First-principles data

an extra Rh atom in amorphous Sc2O3, charge +3, mean over cells' lowest sites by r2SCAN (remark: a learned potential made the glass) -> Bader effective charge of Rh, positive for electron loss 1.24 e, M_tot 0.0 μ_B
NbB2 (space group P6/mmm), Rh on B's site by r2SCAN -> QTAIM atomic charge q(Rh) -1.29 e, magnetic moment on the Rh atom 0 μ_B, Ω_rel 13.5 Å3, closest Rh-B contact 1.98 Å
adsorbate-free Rh(111), surface Rh atom (bonded to 9 Rh, and to Cl of the adsorbate; 0.1 Å above the adsorbate-free surface's top heavy atom; one of 2 alike) beside intact adsorbed SiMe2Cl2, adsorbate coverage of 1.01 per nm² by r²SCAN on r²SCAN+rVV10 geometries (remark: at best metastable, as a reacted form is lower) -> Rh Bader charge (ground state) 0.02 e, final-state Bader charge of Rh, including the core-hole charge -0.10 e
interstitially incorporated Rh in amorphous Ga₂O₃, charge state +3, averaged over the lowest-energy site in each cell by r2SCAN (remark: a learned potential made the glass) -> Bader effective charge of Rh, positive for electron loss 1.28 e, M_tot 1 μ_B
NbC (space group Fm3̄m, no. 225), rhodium in an interstitial position by r2SCAN -> QTAIM atomic charge q(Rh) -0.16 e, magnetic moment on the Rh atom 0 μ_B, Ω_rel 23.4 Å3, closest Rh-C contact 2.06 Å, closest Rh-Nb contact 2.36 Å
Nb2N (space group P-31m), interstitial Rh by r2SCAN -> QTAIM atomic charge q(Rh) -1.08 e, magnetic moment on the Rh atom 0 μ_B, Ω_rel 15.5 Å3, closest Rh-Nb contact 2.41 Å, closest Rh-N contact 2.62 Å